{"compound": "Al2CrCl8", "space_group": "Pca21", "method": "r²SCAN+U+rVV10", "effective density of states in the valence band at room temperature [per cm³]": 3.7e+20, "ΔE to next VB (same spin) [eV]": 0.00, "absolute VBM↑–VBM↓ separation [eV]": 1.84}
{"compound": "NdPtSn", "space_group": "P-62m", "method": "r2SCAN", "N(E_F) including spin-orbit coupling [per eV per atom]": 0.28}
{"compound": "EuAu3(CN)6·3H2O", "space_group": "P63/mcm", "method": "r²SCAN+rVV10", "Eu-projected spin moment magnitude from a calculation with spin-orbit coupling [μB]": 6.12, "total spin magnetic moment with spin-orbit coupling [μB per formula unit]": 6.23}
{"compound": "Ti5WRu6", "space_group": "Immm", "method": "r2SCAN", "optical reflectivity R at 450 nm [%]": 64, "optical reflectivity R at 550 nm [%]": 59, "optical reflectivity R at 633 nm [%]": 57, "optical reflectivity R at 650 nm [%]": 56}